Zr-substituted GaAs (F-43m, Ga-site dopant fraction 6.25%, dopant concentration 1.4×10²¹ cm⁻³), neutral dopants in a periodic supercell, undoped r2SCAN lattice parameters, without SOC
functional: HSE06 on r²SCAN geometries
remark: not checked against measurements
centre energy of the second-lowest minority-spin Zr d band in the conduction band relative to E$_{v}$: 2.68 eV
band bottom of the second-lowest minority spin Zr d resonance in the conduction band relative to E$_{V}$: 2.53 eV
second-lowest minority-spin Zr-d level in the conduction band, top edge vs. VBM: 2.82 eV
electron occupancy of the next-to-lowest minority-spin Zr d level lying in the conduction band: 0.0 %
Zr character of the second-lowest minority-spin Zr-d level in the CB: 44 %